First-principles data

orthorhombic BaLaCuS3 (Pnma) by r2SCAN+rVV10 → atomic volume 23 Å³/atom
CdZn4Se5 (I-4m2) by HSE06+D3 → atomic volume 23 Å³/atom
tetragonal Sc2TiAs2 (P4/nmm), no spin by r2SCAN meta-GGA → atomic volume 19 Å³/atom
thortveitite-type Sc2Ge2O7 (C2/m) by HSEsol → atomic volume 12 Å³/atom